With GGA-PBE, we obtain for tetragonal MnFe6Co in P4/mmm (biaxially strained by -1.5% in the (001) plane, cell otherwise fixed) (remark: doubtful) an energy difference ΔE with respect to the unstrained lattice of 7.089 meV per atom.